Relaxed structures from a DFT study of C on Te's site beside a vacancy of Te across the layer in free-standing monolayer 2H-MoTe2

They can include metastable forms and reference structures, such as a clean host or a free molecule. Learned potentials proposed many of the starting structures, and made any amorphous part.

A slab (CMo36Te70, charge -1, net moment 3 μB), relaxed in r2SCAN+rVV10:
107
Lattice="21.2375 0 0 -10.6187 18.3922 0 0 0 20" pbc="T T F"
Te 3.479 2.016 8.181
Te 7.062 2.037 8.21
Te 10.621 2.045 8.222
Te 14.188 2.055 8.22
Te 17.782 2.063 8.197
Te 1.71 5.049 8.199
Te -1.756 5.075 8.171
Te 5.269 5.083 8.227
Te 8.834 5.103 8.217
Te 12.388 5.108 8.219
Te 15.94 5.109 8.224
Te -3.536 8.161 8.222
Te -0.008 8.159 8.219
Te 3.523 8.156 8.208
Te 7.065 8.165 8.216
Te 10.611 8.173 8.223
Te 14.157 8.173 8.222
Te -5.308 11.24 8.225
Te -1.768 11.238 8.216
Te 1.772 11.238 8.215
Te 5.311 11.241 8.219
Te 8.847 11.245 8.218
Te 12.386 11.244 8.221
Te -7.084 14.315 8.22
Te -3.536 14.305 8.216
Te 0.008 14.308 8.219
Te 3.555 14.315 8.216
Te 7.103 14.33 8.215
Te 10.627 14.325 8.222
Te -8.856 17.4 8.163
Te -5.319 17.371 8.221
Te -1.766 17.371 8.215
Te 1.785 17.379 8.216
Te 5.34 17.392 8.216
Te 8.907 17.451 8.207
C -0.043 2.033 9.661
Mo 7.082 0 10.007
Mo 14.177 0.009 10.008
Mo 17.728 0.032 10.007
Mo 0.094 0.092 9.976
Mo 1.707 2.992 9.969
Mo 5.275 3.024 10.003
Mo -1.666 3.077 9.984
Mo 8.835 3.06 10.008
Mo 12.4 3.066 10.011
Mo 15.967 3.071 10.013
Mo -3.526 6.114 10.016
Mo -0.04 6.108 10.006
Mo 3.487 6.117 10.002
Mo 7.058 6.12 10.007
Mo 10.609 6.124 10.011
Mo 14.158 6.128 10.014
Mo -5.308 9.191 10.014
Mo -1.771 9.197 10.01
Mo 1.769 9.191 10.005
Mo 5.294 9.186 10.007
Mo 8.836 9.196 10.01
Mo 12.384 9.197 10.013
Mo -7.083 12.267 10.014
Mo -3.532 12.264 10.012
Mo 0.003 12.261 10.009
Mo 3.542 12.267 10.007
Mo 7.083 12.275 10.008
Mo 10.616 12.27 10.012
Mo -5.306 15.323 10.01
Mo -1.766 15.328 10.01
Mo 1.782 15.334 10.008
Mo 5.328 15.342 10.006
Mo -8.848 15.353 10.013
Mo 8.869 15.365 10.008
Mo -7.111 18.378 10.006
Mo 0.007 18.39 10.009
Te 3.456 2.029 11.807
Te 7.056 2.038 11.802
Te 10.619 2.044 11.797
Te 14.186 2.052 11.801
Te 17.797 2.071 11.8
Te 1.712 5.022 11.787
Te -1.747 5.06 11.836
Te 5.263 5.081 11.78
Te 8.829 5.102 11.801
Te 12.385 5.106 11.805
Te 15.941 5.106 11.804
Te -3.533 8.163 11.804
Te -0.003 8.158 11.795
Te 3.522 8.151 11.8
Te 7.061 8.164 11.8
Te 10.608 8.172 11.801
Te 14.157 8.173 11.806
Te -5.307 11.241 11.802
Te -1.765 11.238 11.805
Te 1.774 11.236 11.799
Te 5.31 11.24 11.795
Te 8.844 11.245 11.802
Te 12.384 11.245 11.805
Te -7.084 14.317 11.804
Te -3.536 14.308 11.806
Te 0.01 14.308 11.799
Te 3.556 14.314 11.798
Te 7.102 14.331 11.798
Te 10.624 14.33 11.798
Te -8.869 17.419 11.837
Te -5.321 17.376 11.793
Te -1.767 17.373 11.802
Te 1.785 17.378 11.801
Te 5.339 17.39 11.797
Te 8.928 17.458 11.781

A slab (CMo36Te70, charge -1, net moment 1 μB), relaxed in HSE06:
107
Lattice="21.0747 0 0 -10.5374 18.2512 0 0 0 20" pbc="T T F"
Te 3.465 2.021 8.194
Te 7.013 2.023 8.211
Te 10.537 2.025 8.221
Te 14.061 2.023 8.21
Te 17.61 2.021 8.194
Te -1.732 4.984 8.215
Te 1.732 4.983 8.215
Te 5.253 5.054 8.222
Te 8.778 5.064 8.211
Te 12.298 5.064 8.212
Te 15.822 5.054 8.223
Te -3.502 8.089 8.213
Te 0 8.085 8.213
Te 3.502 8.089 8.211
Te 7.019 8.108 8.209
Te 10.538 8.111 8.215
Te 14.057 8.108 8.21
Te -1.756 11.145 8.214
Te 1.755 11.145 8.214
Te -5.27 11.155 8.22
Te 5.27 11.154 8.218
Te 8.78 11.161 8.205
Te 12.296 11.161 8.206
Te -7.035 14.221 8.207
Te -3.517 14.199 8.215
Te -0.001 14.193 8.22
Te 3.517 14.198 8.214
Te 7.035 14.22 8.205
Te 10.538 14.22 8.204
Te -5.286 17.249 8.22
Te -1.761 17.237 8.217
Te 1.76 17.237 8.217
Te 5.286 17.249 8.218
Te -8.822 17.323 8.207
Te 8.822 17.322 8.206
Mo 3.492 0.02 10.003
Mo 7.021 0.002 10.003
Mo 14.054 0.002 10.001
Mo 17.582 0.019 10.001
Mo -0.001 0.207 9.969
Mo -1.696 2.957 10.015
Mo 1.694 2.956 10.014
Mo 5.252 3.019 9.994
Mo 8.771 3.039 10
Mo 12.304 3.038 10
Mo 15.822 3.018 9.994
Mo -3.487 6.06 9.996
Mo 0 6.056 9.997
Mo 3.488 6.06 9.995
Mo 7.024 6.081 9.996
Mo 10.538 6.077 9.997
Mo 14.051 6.081 9.997
Mo -5.261 9.115 9.998
Mo -1.755 9.114 9.999
Mo 1.755 9.114 9.998
Mo 5.262 9.114 9.996
Mo 8.776 9.131 9.993
Mo 12.3 9.132 9.994
Mo -7.034 12.187 9.995
Mo -3.51 12.169 9.999
Mo 0 12.16 10
Mo 3.51 12.169 9.998
Mo 7.035 12.186 9.993
Mo 10.537 12.178 9.988
Mo -5.277 15.216 9.999
Mo -1.761 15.21 10.003
Mo 1.76 15.209 10.002
Mo 5.276 15.215 9.997
Mo -8.793 15.254 9.982
Mo 8.792 15.253 9.98
Mo 0 18.244 10.003
C -0.001 2.092 10.512
Te 3.459 2.039 11.806
Te 7.009 2.027 11.789
Te 10.537 2.027 11.782
Te 14.065 2.026 11.789
Te 17.615 2.037 11.806
Te -1.719 4.997 11.797
Te 1.72 4.997 11.796
Te 5.253 5.057 11.769
Te 8.777 5.068 11.784
Te 12.298 5.067 11.784
Te 15.822 5.056 11.77
Te -3.502 8.086 11.783
Te 0 8.084 11.781
Te 3.502 8.086 11.782
Te 7.021 8.109 11.781
Te 10.537 8.114 11.774
Te 14.054 8.109 11.782
Te -1.757 11.143 11.784
Te 1.758 11.143 11.783
Te -5.274 11.155 11.775
Te 5.274 11.155 11.774
Te 8.784 11.164 11.777
Te 12.29 11.165 11.778
Te -7.049 14.226 11.778
Te -3.521 14.197 11.786
Te 0 14.191 11.784
Te 3.521 14.197 11.784
Te 7.048 14.225 11.777
Te 10.537 14.224 11.761
Te -5.287 17.247 11.783
Te -1.761 17.237 11.789
Te 1.761 17.237 11.788
Te 5.286 17.246 11.782
Te -8.857 17.328 11.757
Te 8.855 17.327 11.756

A slab (CMo36Te70, charge -1, net moment 3 μB), relaxed in HSE06:
107
Lattice="21.0747 0 0 -10.5374 18.2512 0 0 0 20" pbc="T T F"
Te 3.451 2 8.194
Te 7.006 2.021 8.216
Te 10.539 2.029 8.226
Te 14.081 2.038 8.226
Te 17.647 2.04 8.21
Te -1.74 5.046 8.171
Te 1.7 5.027 8.198
Te 5.228 5.046 8.234
Te 8.766 5.063 8.223
Te 12.294 5.067 8.225
Te 15.821 5.07 8.226
Te -3.507 8.1 8.23
Te -0.006 8.105 8.225
Te 3.497 8.098 8.216
Te 7.011 8.102 8.223
Te 10.53 8.108 8.228
Te 14.05 8.109 8.228
Te -5.268 11.153 8.231
Te -1.755 11.155 8.223
Te 1.759 11.155 8.222
Te 5.27 11.154 8.226
Te 8.779 11.155 8.224
Te 12.291 11.155 8.228
Te -7.031 14.205 8.229
Te -3.509 14.195 8.223
Te 0.008 14.2 8.225
Te 3.527 14.204 8.223
Te 7.048 14.217 8.224
Te 10.545 14.208 8.226
Te -5.277 17.235 8.225
Te -1.753 17.238 8.222
Te 1.771 17.245 8.223
Te -8.791 17.263 8.169
Te 5.294 17.253 8.219
Te 8.832 17.305 8.211
C -0.042 2 9.616
Mo 7.026 0 10.005
Mo 10.545 -0.001 10.007
Mo 14.071 0.005 10.006
Mo 17.585 0.016 10.006
Mo 0.085 0.089 9.975
Mo 1.686 2.995 9.969
Mo 5.236 3.003 10.002
Mo 8.767 3.035 10.007
Mo 12.305 3.041 10.009
Mo -1.635 3.066 9.977
Mo 15.846 3.05 10.009
Mo -3.498 6.064 10.013
Mo -0.038 6.073 10.006
Mo 3.462 6.075 10.002
Mo 7.006 6.073 10.006
Mo 10.529 6.076 10.01
Mo 14.053 6.079 10.012
Mo -1.756 9.131 10.01
Mo 1.756 9.125 10.005
Mo 5.256 9.117 10.006
Mo 8.77 9.123 10.009
Mo 12.289 9.123 10.012
Mo 15.807 9.12 10.013
Mo -7.029 12.171 10.013
Mo -3.506 12.171 10.012
Mo 0.003 12.17 10.009
Mo 3.516 12.174 10.007
Mo 7.03 12.178 10.008
Mo 10.535 12.173 10.011
Mo -8.789 15.231 10.012
Mo -5.263 15.206 10.009
Mo -1.752 15.211 10.009
Mo 1.768 15.216 10.007
Mo 5.285 15.225 10.006
Mo 8.806 15.239 10.008
Mo -7.052 18.226 10.005
Te 3.43 2.013 11.792
Te 7.001 2.023 11.793
Te 10.537 2.029 11.789
Te 14.08 2.036 11.789
Te 17.662 2.052 11.781
Te -1.729 5.029 11.831
Te 1.702 5.003 11.789
Te 5.223 5.043 11.771
Te 8.763 5.062 11.792
Te 12.292 5.065 11.795
Te 15.823 5.067 11.795
Te -3.505 8.1 11.794
Te -0.002 8.103 11.789
Te 3.496 8.093 11.793
Te 7.008 8.1 11.792
Te 10.528 8.106 11.793
Te 14.049 8.108 11.797
Te -5.267 11.154 11.794
Te -1.752 11.155 11.798
Te 1.76 11.153 11.792
Te 5.269 11.153 11.788
Te 8.777 11.155 11.795
Te 12.29 11.155 11.797
Te -7.031 14.207 11.793
Te -3.508 14.198 11.798
Te 0.009 14.2 11.792
Te 3.527 14.204 11.791
Te 7.047 14.217 11.789
Te 10.543 14.212 11.793
Te -5.276 17.24 11.788
Te -1.754 17.24 11.793
Te 1.771 17.245 11.792
Te -8.801 17.28 11.83
Te 5.293 17.251 11.793
Te 8.851 17.311 11.778

A slab (CMo36Te70, charge -2, net moment 2 μB), relaxed in r2SCAN+rVV10:
107
Lattice="21.2375 0 0 -10.6187 18.3922 0 0 0 20" pbc="T T F"
Te 3.453 2.048 8.195
Te 7.056 2.038 8.194
Te 10.618 2.041 8.203
Te 14.181 2.038 8.192
Te 17.785 2.047 8.194
Te -1.729 5.034 8.194
Te 1.73 5.033 8.197
Te 5.276 5.091 8.213
Te 8.839 5.102 8.195
Te 12.398 5.102 8.194
Te 15.962 5.09 8.21
Te -3.523 8.158 8.193
Te 0 8.153 8.206
Te 3.523 8.158 8.194
Te 7.067 8.17 8.195
Te 10.618 8.175 8.199
Te 14.17 8.17 8.194
Te -5.306 11.242 8.202
Te -1.768 11.235 8.196
Te 1.767 11.235 8.196
Te 5.306 11.242 8.203
Te 8.847 11.252 8.194
Te 12.39 11.252 8.194
Te -7.086 14.328 8.192
Te -3.543 14.31 8.196
Te 0 14.305 8.2
Te 3.542 14.31 8.195
Te 7.085 14.328 8.192
Te 10.619 14.344 8.21
Te -8.895 17.445 8.195
Te -5.329 17.382 8.205
Te -1.775 17.371 8.196
Te 1.774 17.371 8.195
Te 5.328 17.382 8.203
Te 8.895 17.444 8.194
Mo 3.522 0.012 9.994
Mo 7.078 0 9.991
Mo 14.159 0 9.99
Mo 17.716 0.011 9.993
Mo -0.001 0.104 10.016
Mo -1.678 3.014 10.015
Mo 1.68 3.014 10.018
Mo 5.281 3.037 9.987
Mo 15.956 3.036 9.985
Mo 8.834 3.059 9.987
Mo 12.404 3.059 9.986
Mo -3.5 6.122 9.986
Mo -0.001 6.11 9.995
Mo 3.5 6.123 9.988
Mo 7.071 6.126 9.986
Mo 10.618 6.121 9.984
Mo 14.167 6.126 9.984
Mo -5.296 9.187 9.986
Mo -1.769 9.196 9.991
Mo 1.769 9.195 9.992
Mo 5.295 9.187 9.988
Mo 8.841 9.201 9.984
Mo 12.397 9.201 9.983
Mo -7.081 12.279 9.986
Mo -3.532 12.267 9.988
Mo -0.001 12.259 9.99
Mo 3.531 12.267 9.989
Mo 7.08 12.278 9.986
Mo 10.619 12.272 9.984
Mo -5.311 15.329 9.99
Mo -1.772 15.329 9.989
Mo 1.772 15.329 9.989
Mo 5.31 15.328 9.99
Mo -8.837 15.365 9.985
Mo 8.837 15.365 9.985
Mo 0 18.383 9.988
C -0.001 2.044 10.441
Te 3.467 2.042 11.808
Te 7.056 2.041 11.785
Te 10.619 2.042 11.772
Te 14.182 2.041 11.783
Te 17.771 2.042 11.805
Te -1.733 5.047 11.806
Te 1.732 5.048 11.808
Te 5.28 5.093 11.764
Te 8.841 5.104 11.776
Te 12.397 5.104 11.775
Te 15.957 5.092 11.761
Te -3.526 8.156 11.784
Te -0.001 8.155 11.78
Te 3.525 8.157 11.786
Te 7.07 8.17 11.777
Te 10.619 8.175 11.767
Te 14.167 8.17 11.775
Te -5.308 11.241 11.771
Te -1.769 11.236 11.783
Te 1.768 11.237 11.783
Te 5.308 11.242 11.772
Te 8.849 11.251 11.776
Te 12.389 11.25 11.775
Te -7.088 14.327 11.784
Te -3.543 14.309 11.782
Te 0 14.306 11.779
Te 3.542 14.309 11.782
Te 7.088 14.327 11.784
Te 10.618 14.339 11.761
Te -8.884 17.434 11.806
Te -5.327 17.38 11.78
Te -1.774 17.372 11.783
Te 1.774 17.372 11.782
Te 5.326 17.381 11.778
Te 8.883 17.433 11.805

A slab (CMo36Te70, charge -2), relaxed in r2SCAN+rVV10:
107
Lattice="21.2375 0 0 -10.6187 18.3922 0 0 0 20" pbc="T T F"
Te 7.058 2.043 8.205
Te 10.617 2.038 8.205
Te 14.172 2.027 8.19
Te 17.753 1.995 8.155
Te 3.458 2.077 8.211
Te -1.707 4.969 8.221
Te 1.76 5.017 8.211
Te 5.291 5.097 8.225
Te 8.845 5.104 8.201
Te 12.4 5.098 8.191
Te 15.965 5.079 8.192
Te -3.513 8.135 8.191
Te 0.009 8.131 8.207
Te 3.529 8.155 8.205
Te 7.073 8.173 8.201
Te 10.622 8.177 8.197
Te 14.173 8.166 8.188
Te -5.308 11.24 8.198
Te -1.768 11.226 8.196
Te 1.765 11.225 8.203
Te 5.304 11.242 8.205
Te 8.846 11.256 8.191
Te 12.389 11.257 8.187
Te -7.097 14.347 8.191
Te -3.55 14.312 8.196
Te -0.007 14.3 8.204
Te 3.532 14.303 8.201
Te 7.073 14.327 8.189
Te 10.613 14.354 8.19
Te -5.341 17.4 8.208
Te -1.784 17.373 8.204
Te 1.764 17.364 8.201
Te 5.312 17.372 8.205
Te 8.838 17.449 8.158
Te -8.933 17.494 8.218
Mo 3.524 0.049 10.003
Mo 7.07 0.002 9.999
Mo 17.698 0.004 9.998
Mo -0.102 0.202 9.961
Mo 19.576 2.87 9.966
Mo 5.294 3.05 10.004
Mo 15.955 3.029 9.971
Mo 8.845 3.061 9.994
Mo 12.404 3.057 9.987
Mo -3.496 6.083 9.978
Mo 0.035 6.092 10
Mo 3.52 6.123 10.003
Mo 7.083 6.132 9.997
Mo 10.628 6.125 9.985
Mo 14.175 6.117 9.976
Mo -5.29 9.177 9.978
Mo -1.761 9.179 9.988
Mo 1.767 9.186 9.998
Mo 5.304 9.194 9.994
Mo 8.849 9.208 9.984
Mo 12.401 9.204 9.977
Mo -7.086 12.288 9.978
Mo -3.536 12.263 9.984
Mo -0.004 12.253 9.992
Mo 3.53 12.262 9.994
Mo 7.081 12.281 9.986
Mo 10.616 12.285 9.975
Mo -5.319 15.342 9.988
Mo -1.779 15.326 9.993
Mo 1.764 15.323 9.996
Mo 5.3 15.327 9.993
Mo -8.866 15.389 9.977
Mo 8.833 15.371 9.969
Mo -0.004 18.383 9.995
Mo 3.534 18.384 9.993
Mo 1.745 3.047 10.089
C 0.068 2.089 10.522
Te 3.504 2.045 11.845
Te 7.069 2.044 11.794
Te 10.625 2.042 11.779
Te 14.183 2.038 11.78
Te 17.774 2.051 11.779
Te -1.706 4.978 11.763
Te 1.752 5.075 11.844
Te 5.3 5.103 11.787
Te 8.855 5.108 11.783
Te 12.407 5.105 11.774
Te 15.962 5.08 11.755
Te -3.518 8.126 11.771
Te -0.002 8.137 11.785
Te 3.535 8.164 11.792
Te 7.082 8.18 11.782
Te 10.628 8.18 11.767
Te 14.173 8.165 11.766
Te -5.313 11.237 11.762
Te -1.776 11.224 11.778
Te 1.764 11.23 11.787
Te 5.312 11.246 11.778
Te 8.855 11.259 11.773
Te 12.388 11.258 11.766
Te -7.109 14.347 11.772
Te -3.555 14.307 11.779
Te -0.01 14.298 11.784
Te 3.535 14.303 11.788
Te 7.088 14.332 11.78
Te 10.611 14.351 11.754
Te -5.341 17.386 11.786
Te -1.78 17.369 11.787
Te 1.766 17.367 11.789
Te 5.312 17.372 11.788
Te 8.898 17.44 11.771
Te -8.93 17.49 11.763

A slab (CMo36Te70, charge -2, net moment 2 μB), relaxed in HSE06:
107
Lattice="21.0747 0 0 -10.5374 18.2512 0 0 0 20" pbc="T T F"
Te 3.437 2.029 8.201
Te 7.005 2.023 8.204
Te 10.537 2.025 8.214
Te 14.07 2.023 8.204
Te 17.638 2.029 8.201
Te -1.719 5.004 8.201
Te 1.719 5.004 8.202
Te 5.239 5.053 8.222
Te 8.773 5.064 8.206
Te 12.302 5.064 8.206
Te 15.835 5.053 8.222
Te -3.498 8.097 8.204
Te 0 8.1 8.21
Te 3.498 8.097 8.204
Te 7.015 8.108 8.206
Te 10.537 8.112 8.213
Te 14.059 8.108 8.206
Te -5.266 11.155 8.214
Te -1.755 11.151 8.205
Te 1.754 11.151 8.206
Te 5.266 11.155 8.214
Te 8.78 11.164 8.206
Te 12.295 11.164 8.206
Te -7.03 14.216 8.204
Te -3.514 14.198 8.206
Te 0 14.196 8.211
Te 3.514 14.198 8.205
Te 7.03 14.216 8.204
Te 10.537 14.23 8.222
Te -5.278 17.243 8.21
Te -1.759 17.237 8.206
Te 1.759 17.237 8.206
Te 5.278 17.243 8.21
Te -8.819 17.303 8.202
Te 8.819 17.303 8.201
Mo 3.508 0.003 9.993
Mo 7.027 -0.001 9.993
Mo 14.048 -0.001 9.993
Mo 17.567 0.003 9.993
Mo 0 0.102 10.016
Mo -1.668 2.991 10.016
Mo 1.668 2.991 10.016
Mo 5.245 3.015 9.989
Mo 8.767 3.037 9.991
Mo 12.308 3.037 9.991
Mo 15.829 3.015 9.989
Mo -3.477 6.077 9.989
Mo 0 6.079 9.993
Mo 3.478 6.077 9.989
Mo 7.019 6.08 9.99
Mo 10.537 6.074 9.99
Mo 14.055 6.081 9.99
Mo -5.257 9.116 9.991
Mo -1.756 9.128 9.993
Mo 1.756 9.128 9.993
Mo 5.257 9.116 9.991
Mo 8.773 9.131 9.99
Mo 12.302 9.131 9.99
Mo -7.027 12.182 9.991
Mo -3.504 12.172 9.992
Mo 0 12.165 9.993
Mo 3.504 12.172 9.992
Mo 7.028 12.182 9.991
Mo 10.537 12.174 9.99
Mo -8.769 15.243 9.989
Mo -5.267 15.208 9.993
Mo -1.758 15.211 9.993
Mo 1.758 15.211 9.993
Mo 5.266 15.208 9.993
Mo 8.769 15.243 9.989
Mo 0 18.242 9.992
C 0 2.028 10.466
Te 3.447 2.023 11.799
Te 7.003 2.024 11.779
Te 10.537 2.027 11.769
Te 14.071 2.024 11.779
Te 17.628 2.023 11.798
Te -1.719 5.015 11.799
Te 1.719 5.016 11.798
Te 5.241 5.054 11.758
Te 8.773 5.065 11.775
Te 12.302 5.065 11.774
Te 15.833 5.054 11.758
Te -3.498 8.095 11.779
Te 0 8.1 11.776
Te 3.498 8.095 11.779
Te 7.016 8.107 11.774
Te 10.537 8.112 11.766
Te 14.058 8.107 11.774
Te -5.267 11.154 11.769
Te -1.755 11.151 11.779
Te 1.755 11.151 11.779
Te 5.267 11.154 11.768
Te 8.781 11.163 11.774
Te 12.294 11.163 11.774
Te -7.032 14.216 11.779
Te -3.514 14.198 11.779
Te 0 14.196 11.775
Te 3.514 14.198 11.779
Te 7.032 14.216 11.779
Te 10.537 14.227 11.758
Te -5.279 17.243 11.777
Te -1.759 17.238 11.779
Te 1.759 17.238 11.779
Te 5.279 17.244 11.776
Te -8.81 17.297 11.799
Te 8.81 17.297 11.798

A slab (CMo36Te70, charge -2), relaxed in HSE06:
107
Lattice="21.0747 0 0 -10.5374 18.2512 0 0 0 20" pbc="T T F"
Te 3.434 2.035 8.201
Te 7.007 2.023 8.202
Te 10.537 2.025 8.214
Te 14.068 2.023 8.2
Te 17.641 2.034 8.2
Te -1.712 4.993 8.216
Te 1.713 4.992 8.217
Te 5.242 5.055 8.22
Te 8.773 5.065 8.207
Te 12.301 5.065 8.207
Te 15.833 5.055 8.218
Te -3.495 8.091 8.214
Te 0 8.093 8.218
Te 3.495 8.09 8.214
Te 7.015 8.109 8.21
Te 10.537 8.114 8.215
Te 14.06 8.11 8.209
Te -1.755 11.148 8.213
Te 1.754 11.147 8.213
Te -5.266 11.154 8.219
Te 5.266 11.153 8.218
Te 8.78 11.165 8.21
Te 12.295 11.165 8.21
Te -7.034 14.216 8.208
Te -3.515 14.197 8.209
Te 0 14.193 8.214
Te 3.515 14.197 8.208
Te 7.033 14.215 8.207
Te 10.538 14.229 8.222
Te -5.284 17.247 8.212
Te -1.761 17.236 8.207
Te 1.76 17.236 8.207
Te 5.283 17.247 8.211
Te -8.819 17.301 8.197
Te 8.816 17.299 8.194
Mo 3.496 0.015 9.987
Mo 7.025 0.001 9.992
Mo 14.05 0.001 9.991
Mo 17.579 0.013 9.986
Mo -0.003 0.101 9.988
Mo -1.655 2.974 10.022
Mo 1.657 2.974 10.026
Mo 5.25 3.02 9.987
Mo 8.768 3.037 9.991
Mo 12.307 3.036 9.99
Mo 15.825 3.019 9.985
Mo -3.482 6.064 9.995
Mo 0 6.08 10.01
Mo 3.483 6.064 9.996
Mo 7.019 6.081 9.992
Mo 10.537 6.076 9.991
Mo 14.056 6.08 9.991
Mo -5.258 9.116 9.996
Mo -1.751 9.124 10.001
Mo 1.751 9.124 10.002
Mo 5.257 9.116 9.996
Mo 8.774 9.131 9.993
Mo 12.301 9.131 9.993
Mo -7.027 12.183 9.995
Mo -3.506 12.172 9.997
Mo 0 12.165 9.998
Mo 3.506 12.172 9.997
Mo 7.027 12.182 9.995
Mo 10.537 12.177 9.994
Mo -8.775 15.249 9.99
Mo -5.27 15.211 9.994
Mo -1.759 15.21 9.995
Mo 1.759 15.21 9.995
Mo 5.269 15.211 9.993
Mo 8.774 15.248 9.989
Mo 0 18.242 9.992
C 0.001 2.05 10.508
Te 3.448 2.03 11.789
Te 7.006 2.025 11.78
Te 10.538 2.026 11.769
Te 14.07 2.024 11.779
Te 17.628 2.03 11.786
Te -1.719 5.006 11.806
Te 1.719 5.007 11.806
Te 5.248 5.051 11.765
Te 8.774 5.064 11.775
Te 12.301 5.064 11.774
Te 15.828 5.051 11.763
Te -3.499 8.087 11.782
Te 0 8.099 11.792
Te 3.499 8.088 11.783
Te 7.017 8.107 11.778
Te 10.537 8.112 11.77
Te 14.057 8.106 11.778
Te -5.268 11.154 11.774
Te -1.756 11.151 11.785
Te 1.756 11.151 11.784
Te 5.268 11.154 11.774
Te 8.781 11.164 11.778
Te 12.294 11.164 11.778
Te -7.036 14.221 11.78
Te -3.517 14.2 11.781
Te 0 14.197 11.778
Te 3.517 14.2 11.781
Te 7.035 14.221 11.779
Te 10.537 14.231 11.762
Te -5.289 17.25 11.77
Te -1.761 17.239 11.779
Te 1.761 17.239 11.779
Te 5.289 17.25 11.769
Te -8.82 17.311 11.797
Te 8.818 17.309 11.797

A slab (CMo36Te70, charge +2), relaxed in HSE06:
107
Lattice="21.0747 0 0 -10.5374 18.2512 0 0 0 20" pbc="T T F"
Te 3.483 2.005 8.148
Te -8.775 17.274 8.148
Te 7.018 2.033 8.209
Te 10.534 2.034 8.213
Te 14.049 2.042 8.202
Te 17.595 2.07 8.191
Te -1.776 5.02 8.191
Te 5.261 5.05 8.206
Te 8.772 5.076 8.203
Te 12.276 5.078 8.202
Te 15.779 5.085 8.217
Te -3.525 8.105 8.202
Te -0.007 8.065 8.218
Te 3.505 8.07 8.208
Te 7.017 8.109 8.206
Te 10.526 8.118 8.207
Te 14.033 8.123 8.202
Te -1.755 11.136 8.21
Te 1.762 11.13 8.214
Te 5.275 11.149 8.214
Te -5.275 11.153 8.213
Te 8.78 11.161 8.206
Te 12.284 11.158 8.203
Te -7.032 14.199 8.209
Te -3.511 14.192 8.208
Te 0.01 14.19 8.215
Te 3.535 14.202 8.214
Te 7.057 14.222 8.208
Te 10.551 14.211 8.206
Te -5.282 17.245 8.229
Te -1.752 17.238 8.209
Te 1.771 17.245 8.21
Te 5.305 17.267 8.218
Te 1.723 4.914 8.27
Te 8.899 17.343 8.27
Mo 3.441 0.042 10
Mo 7.026 0.013 9.998
Mo 10.542 0.001 9.997
Mo 14.068 0.022 9.998
Mo 0.233 0.138 10.003
Mo 17.61 0.07 10
C -0.07 2.068 10.018
Mo 1.754 2.772 10.002
Mo -1.738 3.031 9.999
Mo 5.228 3.022 9.999
Mo 15.808 3.049 9.997
Mo 8.767 3.054 9.997
Mo 12.296 3.055 9.997
Mo -0.037 6.007 10
Mo 3.502 6.029 9.998
Mo 7.011 6.076 9.997
Mo 10.524 6.088 9.996
Mo 14.022 6.1 9.997
Mo 17.557 6.078 9.997
Mo -1.766 9.099 9.998
Mo 1.756 9.084 9.998
Mo 5.26 9.105 9.997
Mo 8.772 9.131 9.996
Mo 12.283 9.135 9.996
Mo 15.796 9.116 9.997
Mo -3.511 12.163 9.997
Mo 0.003 12.15 9.997
Mo 3.521 12.163 9.997
Mo 7.038 12.184 9.997
Mo 10.537 12.183 9.997
Mo 14.032 12.173 9.997
Mo -5.279 15.202 9.998
Mo -1.757 15.21 9.997
Mo 1.773 15.215 9.997
Mo 5.305 15.23 9.998
Mo 8.823 15.245 9.998
Mo -8.784 15.254 9.998
Te 1.724 4.916 11.729
Te 8.899 17.342 11.729
Te 7.02 2.033 11.787
Te 10.535 2.034 11.781
Te 14.049 2.042 11.793
Te 17.594 2.071 11.807
Te -1.778 5.02 11.807
Te 5.263 5.051 11.79
Te 8.773 5.076 11.791
Te 12.276 5.079 11.792
Te 15.779 5.085 11.777
Te -3.525 8.105 11.793
Te -0.007 8.067 11.778
Te 3.506 8.071 11.788
Te 7.018 8.109 11.788
Te 10.526 8.118 11.786
Te 14.033 8.123 11.791
Te -1.755 11.137 11.785
Te 1.762 11.131 11.78
Te 5.275 11.149 11.781
Te -5.275 11.153 11.781
Te 8.78 11.161 11.788
Te 12.284 11.158 11.791
Te -7.032 14.197 11.787
Te -3.511 14.191 11.786
Te 0.01 14.19 11.78
Te 3.535 14.201 11.78
Te 7.057 14.221 11.788
Te 10.55 14.21 11.79
Te -5.281 17.244 11.768
Te -1.752 17.238 11.786
Te 1.771 17.245 11.785
Te 5.303 17.266 11.778
Te 3.487 2.005 11.852
Te -8.773 17.271 11.852
